Compound, Space group, Theory, Remark, Result, observed
Sr2Sc2O5, "P4/mmm, #123", r2SCAN, has imaginary modes, optical permittivity ε_opt 3.93; index of refraction 1.98; birefringence Δn 0.046; reflectance R (hν < Eg) 0.108; electronic polarizability 15.3 Å³ per formula unit; max. polar LO freq. 843 cm-1, -
AgFe(SeO3)2, "Pna2_1, #33", r2SCAN+U and HSE06, -, optical permittivity ε_opt 3.97; ionic contribution to the dielectric constant 6.54; index of refraction 1.99; birefringence Δn 0.111; reflectance R (hν < Eg) 0.110; electronic polarizability 16.8 Å³ per formula unit, -
K2TcF6, "P-3m1, #164", HSE06, -, optical permittivity ε_opt 2.21; index of refraction 1.49; birefringence Δn 0.023; reflectance R (hν < Eg) 0.038; electronic polarizability 9.15 Å³ per formula unit, -
SmMn(SeO3)2Cl, "P-1, #2", HSE06, -, optical permittivity ε_opt 3.29; index of refraction 1.81; birefringence Δn 0.030; reflectance R (hν < Eg) 0.084; electronic polarizability 18.0 Å³ per formula unit, -
BaIn(BF4)F2, "P1, #1", r2SCAN, -, optical permittivity ε_opt 2.56; ionic contribution to the dielectric constant 6.18; index of refraction 1.60; birefringence Δn 0.024; reflectance R (hν < Eg) 0.053; electronic polarizability 11.8 Å³ per formula unit, -
La3BiSn4O14, R-3m, HSE06, -, optical permittivity ε_opt 4.26; index of refraction 2.06; birefringence Δn 0.019; reflectance R (hν < Eg) 0.121; electronic polarizability 38.1 Å³ per formula unit, -
Bi2Si3O9, P63/m, r2SCAN, -, optical permittivity ε_opt 3.39; ionic contribution to the dielectric constant 6.43; index of refraction 1.84; birefringence Δn 0.054; reflectance R (hν < Eg) 0.088; electronic polarizability 20.4 Å³ per formula unit, -
Mg2TeSe, "I-42d, #122", HSE06, -, optical permittivity ε_opt 4.63; index of refraction 2.15; birefringence Δn 0.003; reflectance R (hν < Eg) 0.134; electronic polarizability 15.4 Å³ per formula unit, -
ZnInRhO4, "Imma, #74", r2SCAN, -, optical permittivity ε_opt 5.33; ionic contribution to the dielectric constant 5.55; index of refraction 2.31; birefringence Δn 0.131; reflectance R (hν < Eg) 0.156; electronic polarizability 11.7 Å³ per formula unit, -
Li6Si2O7, P-421m, HSE06, -, optical permittivity ε_opt 2.52; index of refraction 1.59; birefringence Δn 0.006; reflectance R (hν < Eg) 0.051; electronic polarizability 11.5 Å³ per formula unit, -
Bi2ZnO4, "C2/m, #12", r2SCAN and r2SCAN+rVV10, has imaginary modes, optical permittivity ε_opt 5.48; index of refraction 2.34; birefringence Δn 0.293; reflectance R (hν < Eg) 0.161; electronic polarizability 14.8 Å³ per formula unit; max. polar LO freq. 592 cm-1, -
Ga2Si2O7, "C2/m, #12", HSE06, -, optical permittivity ε_opt 3.12; index of refraction 1.77; birefringence Δn 0.061; reflectance R (hν < Eg) 0.077; electronic polarizability 11.3 Å³ per formula unit, -
ZnCoPdO4, "Imma, #74", HSE06, -, optical permittivity ε_opt 6.06; index of refraction 2.46; birefringence Δn 0.425; reflectance R (hν < Eg) 0.178; electronic polarizability 11.5 Å³ per formula unit, -
YPtCrO6, "P-31c, #163", HSE06, -, optical permittivity ε_opt 11.1; index of refraction 3.33; birefringence Δn 1.203; reflectance R (hν < Eg) 0.290; electronic polarizability 19.7 Å³ per formula unit, -
Ca4SnSe5, C2/m, HSE06, -, optical permittivity ε_opt 6.26; index of refraction 2.50; birefringence Δn 0.048; reflectance R (hν < Eg) 0.184; electronic polarizability 39.8 Å³ per formula unit, -
Ba2ZnAsP, "Pmmn, #59", HSE06, -, optical permittivity ε_opt 8.67; index of refraction 2.94; birefringence Δn 0.379; reflectance R (hν < Eg) 0.243; electronic polarizability 25.3 Å³ per formula unit, -
Li2Mg2Si4O11, P-1, HSE06, -, optical permittivity ε_opt 2.56; index of refraction 1.60; birefringence Δn 0.015; reflectance R (hν < Eg) 0.053; electronic polarizability 16.6 Å³ per formula unit, -
Sr2ZnO3, "C2/c, #15", r2SCAN, -, optical permittivity ε_opt 3.69; ionic contribution to the dielectric constant 11.3; index of refraction 1.92; birefringence Δn 0.045; reflectance R (hν < Eg) 0.099; electronic polarizability 10.2 Å³ per formula unit, -
PrZr2F11, "Ibam, #72", r2SCAN, -, optical permittivity ε_opt 2.32; ionic contribution to the dielectric constant 5.52; index of refraction 1.52; birefringence Δn 0.035; reflectance R (hν < Eg) 0.043; electronic polarizability 15.9 Å³ per formula unit, -
CaZn2As2, "P-3m1, #164", r2SCAN, -, optical permittivity ε_opt 10.8; ionic contribution to the dielectric constant 8.05; index of refraction 3.29; birefringence Δn 0.120; reflectance R (hν < Eg) 0.285; electronic polarizability 19.0 Å³ per formula unit, -
CaSi2B2O8, "P-1, #2", r2SCAN, -, optical permittivity ε_opt 3.19; ionic contribution to the dielectric constant 12.7; index of refraction 1.79; birefringence Δn 0.014; reflectance R (hν < Eg) 0.080; electronic polarizability 10.9 Å³ per formula unit, "CaSi2B2O8 (danburite): refractive index = 1.63 (at 589 nm, birefringent); CaSi2B2O8 (danburite, Pnma): size of the birefringence = 0.006 (single crystal, at 589 nm, approximate, yellow natural gem)"
HfSn(PO4)2, C2/m, r2SCAN, has imaginary modes, optical permittivity ε_opt 3.41; index of refraction 1.85; birefringence Δn 0.085; reflectance R (hν < Eg) 0.088; electronic polarizability 17.7 Å³ per formula unit; max. polar LO freq. 1178 cm-1, -
RbDyZnTe3, Cmcm, r2SCAN and r2SCAN+rVV10, -, optical permittivity ε_opt 6.23; ionic contribution to the dielectric constant 5.63; index of refraction 2.50; birefringence Δn 0.437; reflectance R (hν < Eg) 0.183; electronic polarizability 30.6 Å³ per formula unit, -
BiCu2GaSe4, "I-42m, #121", r2SCAN and r2SCAN+rVV10, -, optical permittivity ε_opt 10.7; ionic contribution to the dielectric constant 4.95; index of refraction 3.27; birefringence Δn 0.209; reflectance R (hν < Eg) 0.282; electronic polarizability 35.3 Å³ per formula unit, -